rev-vdW-DF2 gives cubic LiPd2Sb (Fm-3m) a cell volume per atom of 16 Å³/atom.

In the lab, unstrained HfO2 (phase not stated) shows a static permittivity of 25 (bulk value). DFT-PBEsol predicts that rutile hafnia (P42/mnm) (under uniaxial strain of +3% in the [110] direction, other dimensions fixed) has a low-frequency dielectric constant of 33.

DFT-r2SCAN predicts that monoclinic W3MoGeSi7 (Cm) (-1.2% isotropic strain within the (001) plane) has an a of 8.383 Å, a b of 3.188 Å, a cell parameter along the c axis of 12.52 Å, a mass density of 9.486 g/cm^3, an average nearest-neighbor distance of 2.574 Å and a shortest Ge–neighbor distance in the first coordination shell of 2.578 Å.

When CuGaSe2 (chalcopyrite, I-42d) at ambient pressure is measured, the band gap is 1.7 eV. DFT-PBEsol predicts that chalcopyrite copper gallium diselenide (under 2 GPa pressure) has a calculated minimum direct band gap of 0.251 eV.